Calculated properties

r2SCAN predicts that a Ga atom (bonded to 4 O at 1.80 to 1.89 Å) (the highest in coupling of 3 such) in non-crystalline Ga-Zn oxide of metal composition Ga:Zn = 5:1 (melt-quench model no. 5, without defects) (remark: such values missed their lab check; a learned potential made the glass) has a ⁷¹Ga quadrupole coupling C_Q (eQV_zz/h) of -13.8 MHz and a quadrupolar asymmetry of 0.86.

r2SCAN gives a Ga atom (bonded to 5 O; to 4 O without the defect; 3.85 Å from the defect) at an O vacancy holding one H (charge +1; as H on metal; the missing O was bonded to 3 Ga; nearest metals Ga at 1.7 Å, Ga at 1.9 Å, Ga at 2.2 Å, In at 3.2 Å and Ga at 3.7 Å) in amorphous In-Ga oxide (In:Ga = 1:2) (remark: such values missed their lab check; a learned potential made the glass; includes a lasting rearrangement of the glass) a ⁷¹Ga quadrupole coupling C_Q (eQV_zz/h) of -14.9 MHz and a quadrupolar asymmetry of 0.76.

HSE06 on r2SCAN geometries predicts that a Ga atom (bonded to 5 O at 1.88 to 2.02 Å) in non-crystalline In-Ga oxide of metal composition In:Ga = 1:5 (melt-quench model no. 4, without defects) (remark: such values missed their lab check; a learned potential made the glass) has a ⁷¹Ga quadrupole coupling C_Q (eQV_zz/h) of -7.9 MHz.

HSE06 on r2SCAN geometries gives a Ga atom (bonded to 5 O at 1.86 to 2.03 Å) in amorphous In-Ga-Zn oxide (In:Ga:Zn = 2:3:1) (defect-free, quenched sample 3) (remark: such values missed their lab check; a learned potential made the glass) a ⁷¹Ga quadrupole coupling C_Q (eQV_zz/h) of -12.2 MHz.